Q: What does r²SCAN+rVV10 give for the reaction 2 As (top layer) → As2(g) + a dimer vacancy (desorption of a group V dimer) at the two atoms of one dimer (bare As and bare As) on bare GaAs(001)-c(4×4) (β structure) (middle dimer of the dimer group, 1.28 nm² slab cell) (remark: not checked against measurements; for the first to leave a perfect terrace)?
A: The reaction energy ΔE_r to the isolated products is 4.65 eV.

Task: estimate the RPBE//rev-vdW-DF2 result for the surface reaction cyclo[C(CHC)CHCHCHCH](ads) → cyclo[C(CHC)CCHCHCH](ads) + H(ads) on Ru(0001) (remark: not checked against measurements).
Answer: reaction energy for separately adsorbed reactants and products 0.64 eV

Task: estimate the r²SCAN+rVV10 result for the reaction SiH2I2 → SiHI2* + H* at a full inhibitor layer of aniline (bound by aniline → C6H6N* + ½ H2; 5.4 per nm²), less one molecule per cell, on pristine Cu(111) (slab cell with a surface area of 1.48 nm²) (remark: not checked against measurements).
Answer: reaction energy with the products still adsorbed, referenced to the separated reactants -0.62 eV

Task: estimate the rev-vdW-DF2 result for CH2CHNH* dissociation to CH2CHN* + H* on the NiAl(110) surface exposing both Al and Ni (remark: not checked against measurements).
Answer: reaction energy for separately adsorbed reactants and products -0.10 eV

Q: What does rev-vdW-DF2//r²SCAN+rVV10 give for the reaction O-H* + MoCl5 → O-MoCl4* + HCl (with that O pulled off the surface) on amorphous MoO3 surface bearing 4.1 OH groups per square nanometer, a model of the native oxide on Mo metal (slab cell with a surface area of 1.46 nm²) (remark: not checked against measurements; one patch of a glass that a learned potential made; other bonds change too)?
A: The ΔE_rxn (separated reactants → separated products) is -0.79 eV.

Q: What does r²SCAN on r²SCAN+rVV10 geometries give for the reaction Si-O + H2 → Si-H + H-O of one molecule with one Si-O bond in organosilicate glass (SiCOH) with one methyl group to each Si (modelled as Si22C22O33H66) (at one 1.64 Å bond picked for a low transition state, with the attacked Si bonded to 2 O and 2 C, and the leaving O to 2 Si at an angle of 137° to the bond) (remark: the same calculation in r2SCAN+rVV10 missed its lab check on reaction energies; the glass is a bond-switching model)?
A: The Δ_rE relative to the infinitely separated molecule and glass, negative if exoergic is 1.45 eV.

Q: What does r²SCAN+rVV10//rev-vdW-DF2 give for Ti(NH2)I3* → Ti(HI)(NH)I2* on N/Ti-terminated TiN(100) (remark: this method puts whole depositions too far uphill)?
A: The reaction energy for separately adsorbed reactants and products is 2.45 eV.

Task: estimate the rev-vdW-DF2//r²SCAN+rVV10 result for the reaction [C2H5S]* + MoCl5 → Cl* + [C2H5S]MoCl4 at a full inhibitor layer of ethanethiol (bound by EtSH → C2H5S* + ½ H2; 5.9 per nm²) on pristine Mo(110) (slab cell with a surface area of 1.54 nm²) (remark: not checked against measurements).
Answer: ΔE_rxn (separated reactants → separated products) -0.06 eV

Q: What does rev-vdW-DF2 give for CH3CH(CH3)N* → CH3C(CH3)N* + H* on the Si-terminated NiSi2(111) surface (remark: not checked against measurements)?
A: The reaction energy for separately adsorbed reactants and products is -0.27 eV.

Q: What does optB88-vdW//rev-vdW-DF2 give for the reaction C2H6* → C2H5* + H* on Ir(211) (remark: not checked against measurements)?
A: The reaction energy for separately adsorbed reactants and products is -0.70 eV.

Task: estimate the r²SCAN on r²SCAN+rVV10 geometries result for the reaction Si-C + HCl → Si-Cl + H-C of one molecule with one Si-C bond in Si36N22C28H54 model of a-SiCN:H at 39 at% H (lowest obtained in a survey of bonds of the same type) (remark: the same calculation in r2SCAN+rVV10 missed its lab check on reaction energies; the glass is a bond-switching model).
Answer: Δ_rE relative to the infinitely separated molecule and glass, negative if exoergic -1.91 eV

Task: estimate the optB88-vdW//rev-vdW-DF2 result for the splitting of SiI2N(CH3)2* into N(CH3)2* and SiI2* on the TaSi2(10-12) surface with silicon as the outermost layer (remark: not checked against measurements).
Answer: reaction energy for separately adsorbed reactants and products 0.08 eV

Q: What does rev-vdW-DF2 give for the reaction Rh(cod)(Cp)* + O* → Rh(cyclo[CH2CH2CHCHCH2CHCHCH])(Cp)* + OH* on Rh(211) (cod: 1,5-cyclooctadiene) (remark: this method puts whole depositions too far uphill)?
A: The reaction energy for separately adsorbed reactants and products is -1.33 eV.

Task: estimate the optB88-vdW//rev-vdW-DF2 result for SiClI2* → SiClI* + I* on the Si-terminated C54-TiSi2(111) surface (remark: not checked against measurements).
Answer: reaction energy for separately adsorbed reactants and products -0.14 eV

Task: estimate the HSE06-D3(BJ)//r²SCAN+rVV10 result for the etch step (*Ge)2(*GeBr)GeBr → the surface without it + GeBr2(g) (GeBr2 leaving, with its neighbour's Br) on Ge(100)-(2×1), with one Br on each dimer atom (1.28 nm² cell) (remark: r2SCAN+rVV10 missed its lab check on desorption; for the first to leave a perfect terrace).
Answer: overall reaction energy to the desorbed products 4.12 eV and desorption energy of the gaseous reaction product 1.07 eV

Task: estimate the RPBE//rev-vdW-DF2 result for the MoSi2(10-11) surface reaction SiClF3* → SiF3* + Cl* (hexagonal crystal structure, Si-terminated slab) (remark: not checked against measurements).
Answer: reaction energy for separately adsorbed reactants and products -0.26 eV

Task: estimate the RPBE//rev-vdW-DF2 result for the reaction CNC* → CN* + C* on Ni(111) (remark: not checked against measurements).
Answer: reaction energy for separately adsorbed reactants and products -0.32 eV

Task: estimate the optB88-vdW//rev-vdW-DF2 result for the SiCl2I2_ads → SiClI2_ads + Cl_ads step on the Ru/Si-terminated surface of CsCl-type RuSi(110) (remark: not checked against measurements).
Answer: reaction energy for separately adsorbed reactants and products -1.17 eV

Q: What does optB88-vdW//rev-vdW-DF2 give for the splitting of SiI3OCH3* into CH3O* and SiI3* on the NbSi2(10-12) surface with silicon as the outermost layer (remark: not checked against measurements)?
A: The reaction energy for separately adsorbed reactants and products is -1.21 eV.

Task: estimate the r²SCAN+rVV10//rev-vdW-DF2 result for the splitting of SiCl2N(CH3)2* into N(CH3)2* and SiCl2* on the Mo3Si(110) surface with silicon as the outermost layer (remark: not checked against measurements).
Answer: reaction energy for separately adsorbed reactants and products 0.43 eV

Task: estimate the optB88-vdW//rev-vdW-DF2 result for the surface reaction SiHCl3* → SiCl3* + H* on the Ni-terminated δ-Ni2Si(100) surface (axes b < a < c) (remark: not checked against measurements).
Answer: reaction energy for separately adsorbed reactants and products -0.24 eV

Q: What does ωB97M-V//r²SCAN+rVV10 give for the reaction C2H5* → H* + C2H4(g) (β-hydride elimination; the group's β H atom goes to a surface Ga atom that is two bonds from its site) at two neighbouring top atoms (Ga-C2H5 and Ga-H) on GaN(0001) with co-adsorbed H on surrounding sites (75% H coverage of the top-layer atoms, lateral cell area 1.05 nm²) (remark: not checked against measurements)?
A: The reaction energy ΔE_r to the isolated products is 1.73 eV, the reaction energy to the adsorbed products, before desorption is 0.87 eV and the energy cost of desorbing the gaseous product from the surface is 0.86 eV.

Task: estimate the r²SCAN+rVV10 result for the reaction Si-H* + SiMe3(NMe2) → Si-SiMe3* + HNMe2 (SiMe3(NMe2) = (dimethylamino)trimethylsilane) on Si0.5Ge0.5(100)-(2×1):H (1 H per dimer atom) (slab cell with a surface area of 1.22 nm²) (remark: not checked against measurements; one random arrangement of the alloy).
Answer: reaction energy with the products still adsorbed, referenced to the separated reactants -0.21 eV, ΔE_rxn (separated reactants → separated products) 0.09 eV and reaction energy for desorption of the gaseous product 0.30 eV

Task: estimate the RPBE//rev-vdW-DF2 result for H2* + F* → HF* + H* on Al3Ti (110), Al-terminated surface (remark: not checked against measurements).
Answer: reaction energy for separately adsorbed reactants and products 1.11 eV

Q: What does PBE0-D3(BJ) on r²SCAN+rVV10 geometries give for the reaction Si-H + HF → Si-F + H2 of one molecule with one Si-H bond in silicon-rich amorphous SiN:H containing 13 at.% hydrogen (modeled as Si52N56H16) (at one 1.48 Å bond picked as typical, with the attacked Si bonded to 1 H, 2 N and 1 Si, and the leaving H to 1 Si) (remark: the same calculation in r2SCAN+rVV10 missed its lab check on reaction energies; the glass is a bond-switching model)?
A: The reaction energy ΔE (from the isolated molecule and bare glass, byproduct released as gas, negative if favorable) is -1.11 eV.

Task: estimate the r²SCAN+rVV10 result for the etch step SF6(g) → 3 F (each on 1 Hf) + SF3 (near the surface, with no covalent bond to it), where the SF3 is held as a cation (SF6 breaking its S-F bond) on bare monoclinic HfO2(-111) (1.31 nm² cell) (remark: not checked against measurements; the path was followed in a higher electronic state).
Answer: energy change from the separated reactants to the product -0.82 eV

Q: What does rev-vdW-DF2 give for the splitting of Al(CH3)ClI* into AlClI* and CH3* on the Al3Ta(110) surface with aluminum as the outermost layer (remark: this method puts whole depositions too far uphill)?
A: The reaction energy for separately adsorbed reactants and products is 0.57 eV.

Q: What does r²SCAN+rVV10 give for the reaction Si2H6 → SiH2(SiH3)* + H* (opening one of the surface's Si-Si bonds) on silicon (100) surface, 2×1 dimer reconstruction, with one chlorine atom on each dimer atom (slab cell with a surface area of 1.18 nm²) (remark: not checked against measurements)?
A: The reaction energy with the products still adsorbed, referenced to the separated reactants is 0.65 eV.

Q: What does HSE06-D3(BJ)//r²SCAN+rVV10 give for the reaction HfCl4 → HfCl3* + Cl* on dried amorphous SiO2 surface exposing strained Si sites (free OH density 1.4 nm⁻²) (slab cell with a surface area of 1.45 nm²) (remark: not checked against measurements; one patch of a glass that a learned potential made; other bonds change too; the slab has a lower form)?
A: The reaction energy with the products still adsorbed, referenced to the separated reactants is -2.50 eV.

Task: estimate the RPBE//rev-vdW-DF2 result for Al–Me-amd bond scission in Al(Me-amd)(C2H5)* to Al(C2H5)* + Me-amd* on the Al/Ir-terminated IrAl(110) slab (Me-amd: N,N'-dimethylacetamidinate) (remark: this method puts whole depositions too far uphill).
Answer: reaction energy for separately adsorbed reactants and products -0.34 eV

Q: What does optB88-vdW//r²SCAN+rVV10 give for the reaction HfCp(NMe2)3 → C11H22HfN3* + H* (by C-H scission; HfCp(NMe2)3 = (cyclopentadienyl)tris(dimethylamido)hafnium) at a full inhibitor layer of acetic acid (bound by AcOH → C2H3O2* + ½ H2; 7.4 per nm²), less one molecule per cell, on pristine W(110) (slab cell with a surface area of 1.48 nm²) (remark: not checked against measurements; a product has no bond to the surface, and might desorb)?
A: The reaction energy with the products still adsorbed, referenced to the separated reactants is 0.47 eV.

Q: What does rev-vdW-DF2 give for the dissociation of adsorbed CH3CHOH into adsorbed CH3CHO and H on Co(0001) (remark: not checked against measurements)?
A: The reaction energy for separately adsorbed reactants and products is -0.64 eV.